Computed values

According to PBEsol+D3(BJ), MgAg₂GeS₄ in I4̄, tetragonal has a conduction-band effective mass of 0.18 m0.
At the DFT-PBEsol level, BeCdO₂ in I4̄2d, tetragonal (at a pressure of 12 GPa) shows a softest optical mode frequency at q = 0 (negative if unstable) of 119.7 cm-1, an average electronic part of the relative permittivity of 4.694, a mean long-wavelength refractive index of 2.167 and a linear birefringence (e-ray index minus o-ray index) of -0.002.
At the mBEEF level, LaTaSi in P4/nmm, tetragonal (remark: doubtful) shows a density of states N(E) averaged over approximately E_F ± 0.2 eV of 0.566 states/eV per atom.
According to DFT-HSE06, CoNi₂Ga₃ in P4/mmm, tetragonal (at a pressure of 8 GPa) has a softest optical mode frequency at q = 0 (negative if unstable) of 116.5 cm-1.
According to DFT-PBEsol, SbGaSO₆ in P312, trigonal has an average electronic part of the relative permittivity of 5.899 and a mean long-wavelength refractive index of 2.429.
At the GW (G0W0 from r²SCAN) level, montroydite (HgO) in Pnma (+2% biaxial strain in the (001) plane, other dimensions held) shows a computed band gap E_g of 2.7 eV. Measurements on unstrained HgO (montroydite, Pnma) find a band gap of 1.9 eV.
According to DFT-r2SCAN, La₄NiIn₃ in Pmm2, orthorhombic has a computed band gap E_g of 0.0 eV.
According to DFT-HSE06, YSi2 in P6/mmm (+3.6% uniaxial strain along [1-100]) has a softest optical mode frequency at q = 0 (negative if unstable) of 112.5 cm-1.